DFT results

Crystal & Space group & System & Theory & Remark & Result \\
\hline
Fe1 Ni4 Zn3 & P4/mmm & - & GGA-PBEsol & - & electronic density of states near the Fermi level (within about 0.4 eV) 0.563 states/eV per atom; spin polarisation in the vicinity of the Fermi level -23.33 %; VRH shear modulus G 75.66 GPa; E$_{VRH}$ 199.0 GPa; elastic stiffness c11 281.7 GPa; elastic stiffness c12 91.13 GPa \\
Co1 Fe6 Mn1 & I4/mmm & $\mathrm{Ru_{Fe}}$ defect (next to 8 Fe), sublattice concentration 1/24 & r2SCAN meta-GGA & doubtful & electronic density of states near the Fermi level (within about 0.4 eV) 0.596 states/eV per atom; spin polarisation in the vicinity of the Fermi level -22.25 %; net magnetic moment of the simulation cell (spin only) 74.48 μB; maximum atom-resolved spin moment 3.381 μB \\
Au2 Bi1 In2 Sn1 & R3m & $\mathrm{Bi_{In}}^{×}$ defect (4-fold site), 24-atom host supercell & DFT-LDA & - & electronic density of states near the Fermi level (within about 0.4 eV) 0.415 states/eV per atom \\
Bi1 P1 Sc2 & P6$_{3}$/mmc & - & GGA-PBEsol & doubtful: it relaxed to a cell whose proportions differ from the given one's by over 8% & electronic density of states near the Fermi level (within about 0.4 eV) 0.620 states/eV per atom \\
Bi3 Sr2 & Pnna & $\mathrm{O_{i}}^{×}$ defect, 40-atom host supercell & DFT-LDA & - & electronic density of states near the Fermi level (within about 0.4 eV) 0.360 states/eV per atom \\
Ag2CrO2 & P-3m1 & neutral Cr vacancy, 35-atom cell & HSE06 hybrid DFT & - & electronic density of states near the Fermi level (within about 0.4 eV) 0.125 states/eV per atom; spin polarisation in the vicinity of the Fermi level 60.06 %; net magnetic moment of the simulation cell (spin only) 13.41 μB; maximum atom-resolved spin moment 2.133 μB \\
Hf4 Ni3 P8 & P$\bar{4}$m2 & - & GGA-PBEsol & - & electronic density of states near the Fermi level (within about 0.4 eV) 0.398 states/eV per atom \\
As4 Pd3 Sr2 Ti1 & P$\bar{4}$m2 & $\mathrm{Pd_{Ti}}^{×}$ defect, 40-atom host supercell & vdW-DF3-opt2 & - & electronic density of states near the Fermi level (within about 0.4 eV) 0.422 states/eV per atom \\
MgNi6Ge6 & P6/mmm & - & r²SCAN+rVV10 & - & electronic density of states near the Fermi level (within about 0.4 eV) 0.438 states/eV per atom \\
C4 Ta3 Zr1 & Pmmm & $\mathrm{Ti_{Zr}}$ defect, sublattice concentration 1/4 & r²SCAN+SOC & - & electronic density of states near the Fermi level (within about 0.4 eV) 0.312 states/eV per atom \\
Ge13C & I-4m2 & neutral Ge vacancy (site 6 of 7), 28-atom cell & r2SCAN meta-GGA & - & electronic density of states near the Fermi level (within about 0.4 eV) 0.203 states/eV per atom \\
Ca2MgPt4Ge3 & C222 & neutral Pt vacancy (site 2 of 3), 30-atom cell & r2SCAN meta-GGA & - & electronic density of states near the Fermi level (within about 0.4 eV) 0.438 states/eV per atom \\
InSnSb & P63mc & Mg substituting for In, 25% Mg & DFT-LDA & - & electronic density of states near the Fermi level (within about 0.4 eV) 0.363 states/eV per atom \\
9R-barium ruthenate & R$\bar{3}$m & $\mathrm{Se_{O}}$ defect (site 1 of 2), sublattice concentration 1/18 & r2SCAN meta-GGA & - & electronic density of states near the Fermi level (within about 0.4 eV) 0.581 states/eV per atom \\
Al4 Co1 Cu2 & C2/m & $\mathrm{Au_{Cu}}$ defect, sublattice concentration 1/10 & HSE06 hybrid DFT & - & electronic density of states near the Fermi level (within about 0.4 eV) 0.313 states/eV per atom \\
Au4 Ge1 Sb3 & Pm$\bar{3}$m & $\mathrm{Ni_{Au}}$ defect (next to 6 Sb), sublattice concentration 1/16 & GGA-PBEsol & - & electronic density of states near the Fermi level (within about 0.4 eV) 0.416 states/eV per atom \\